Computed values

We ran r2SCAN on Ca2SiSe4 (Pnma) and found that its electronic part of the relative permittivity at the r²SCAN level is 4.67.
We ran r2SCAN+rVV10 on AlInN$_2$ (Cm) and found that its formation energy per atom is -0.86 eV atom⁻¹.
We ran r2SCAN+rVV10, against HSE06's band edges on the point defect H$_{\mathrm{i}}$ in AlAsBeGaSbTe (P3m1) and found that its H⁺ interstitial formation energy at the valence band edge is 1.72 eV.
When Ir$_3$KO$_6$ (P6$_3$/m) is calculated with r2SCAN, the calculated bandgap is 0.00 eV.
We ran r2SCAN on FePt$_2$Zn (P4/mmm) (elements: metals) and found that its minimum site-exchange energy of two unlike atoms is 0.21 eV.
We ran r2SCAN+rVV10 on AgCsHfSeTe$_2$ (P2$_1$/m) and found that its total magnetic moment per atom is 0.00 μB per atom.
We ran r2SCAN on AlRu$_2$Ti (P4/mmm) and found that its rigidity modulus is 107 GPa and its elastic modulus is 278 GPa.
When AgBa$_2$O$_6$Re (I4/m) is calculated with r2SCAN, the D$_{calc}$ is 7.36 g/cm^3, the energy above the lowest-energy combination of other phases is -10 meV atom⁻¹ and the cohesive energy E$_c$ is 5.33 eV atom⁻¹.